DFT results

1. InAs channel with an amorphous Nb₀.₆Ta₀.₄O₁.₈₂N₀.₄₅ dielectric: r²SCAN with hybrid band edges (remark: a learned potential made the glass; this method failed its lab check) conduction band offset of Nb₀.₆Ta₀.₄O₁.₈₂N₀.₄₅ with respect to InAs 1.779 eV, valence band offset of InAs with respect to Nb₀.₆Ta₀.₄O₁.₈₂N₀.₄₅ 2.054 eV